Computed values

At the r2SCAN+rVV10 level, the Ba$_{2}$PtIn$_{2}$As$_{3}$(10$\bar{1}$0) surface in P$\bar{6}$m2, hexagonal shows a specific surface energy of 0.86 J m⁻².

At the r2SCAN+U level, FeInO$_{3}$ in Pnma, orthorhombic shows a density of 6.69 g/cm^3 and a formation energy ΔE$_{cp}$ relative to the most competing phases of 59 meV/atom.

At the HSEsol level, RbMg3AuTe4 in R-3m, no. 166 shows a volume per atom of 34.5 Å³ per atom.

According to r2SCAN, the In$_{2}$W$_{3}$O$_{12}$(2 0 $\bar{1}$) surface in Pm, monoclinic has a specific surface energy of 0.36 J m⁻².